At the Stillinger-Weber (force field) level, CdZn3S2Te2 [P-4m2] (-1.6% biaxial strain in the (001) plane) shows a strain energy of 4.450 meV per atom and a direction-averaged in-plane stress σ$_{ip}$ (positive for tension) of -1.821 GPa.
According to RPBE, Au$_{2}$CoCu [C2/m, monoclinic] ((100)-plane biaxial strain: +2%, cell clamped out of plane) has a magnetic moment per atom of 0.47 μ_B/atom.